First-principles data

binary-encounter-Bethe (BEB) theory on G0W0 levels//ωB97X-D3(BJ) run on gaseous GeO2, name: germanium dioxide (remark: not checked against measurements) finished: total electron-impact ionization cross section at 200 eV = 5.06 Å², total electron-impact ionization cross section at 500 eV = 3.09 Å², total electron-impact ionization cross section at 1000 eV = 1.90 Å²
binary-encounter-Bethe (BEB) theory on G0W0 levels//ωB97X-D3(BJ) run on gaseous SiH3F, name: fluorosilane (remark: not checked against measurements) finished: total electron-impact ionization cross section at 200 eV = 4.08 Å², total electron-impact ionization cross section at 500 eV = 2.47 Å², total electron-impact ionization cross section at 1000 eV = 1.52 Å²
binary-encounter-Bethe (BEB) theory on G0W0 levels//ωB97X-D3(BJ) run on gaseous (COF)2, name: oxalyl fluoride (remark: not checked against measurements) finished: total electron-impact ionization cross section at 200 eV = 7.12 Å², total electron-impact ionization cross section at 500 eV = 4.66 Å², total electron-impact ionization cross section at 1000 eV = 2.96 Å²
binary-encounter-Bethe (BEB) theory on G0W0 levels//ωB97X-D3(BJ) run on gaseous n-C3F7OCH3, name: heptafluoropropyl methyl ether (remark: not checked against measurements) finished: total electron-impact ionization cross section at 200 eV = 15.1 Å², total electron-impact ionization cross section at 500 eV = 9.98 Å², total electron-impact ionization cross section at 1000 eV = 6.35 Å²